Calculations on the complex formed by phosphorus replacing nitrogen and lithium replacing gallium in wurtzite GaN (charge -1, spin 1/2, about C3v symmetry, nucleus: Ga with 4 N at 1.89 to 1.97 Å, 3.62 Å from the atom with the most spin, mean of 6 alike) with HSE06 (remark: the isotropic part lacks core polarization) yield a gallium-69 hyperfine parameter along the principal axis of weakest coupling of -12.5 MHz, a gallium-69 hyperfine parameter along the principal axis of second-strongest coupling of -13.0 MHz and a ⁶⁹Ga A-tensor eigenvalue of largest magnitude of -13.5 MHz.